Simulation summary

compound & space group & system & method & result & measured \\
\hline
rubidium niobate & No. 63 & - & r2SCAN meta-GGA & density 3.46 g/cm³; energy relative to the most stable decomposition products 43 meV per atom; cohesion energy 5.83 eV/atom & - \\
CdMn2O4 & I41/amd & - & r2SCAN+U+rVV10 & volume 11.9 Å³/atom & - \\
tellurobismuthite (bismuth(III) telluride) & - & - & r2SCAN+D4 & density 7.50 g/cm³; energy relative to the most stable decomposition products -64 meV per atom & density 7.85 g/cm³ (rhombohedral) \\
CaGe2Cl4 & No. 164 & gap: HSE06, wavelength: 589, thickness: 500 & r2SCAN+rVV10 with independent particles and HSE06's gap & independent-particle electronic dielectric constant 5.16 & - \\